First-principles data

Formula & System & Theory & Remark & Result \\
\hline
compacted amorphous SiO2 & one Ar atom & r2SCAN on r2SCAN+rVV10 geometries & not checked against measurements; the glass is a bond-switching model & gas permeation barrier, taken as the maximum insertion energy along the easiest path through the glass with respect to the free gas (median of 5 supercells) 2.48 eV; diffusion energy barrier ΔE_diff (top of the easiest pathway through the glass, with the lowest-energy site as zero), median value for 5 cells 2.19 eV \\
porous OSG (SiCOH) with CH3/Si = 2/3 (Si27C18O45H54 cell) & one NH3 molecule, at one cell's bottleneck, centred 2.69 Å from the nearest atom of the undisturbed glass, closest contact H to O 2.36 Å & r2SCAN+rVV10 & not checked against measurements; the glass is a bond-switching model; the top is approximate, as no saddle converged & gas permeation barrier, taken as the maximum insertion energy along the easiest path through the glass with respect to the free gas -0.27 eV; diffusion barrier (highest point on the lowest-barrier path through the glass, relative to the lowest-energy site) 0.14 eV; zero-point energy correction to the permeation barrier 0.04 eV \\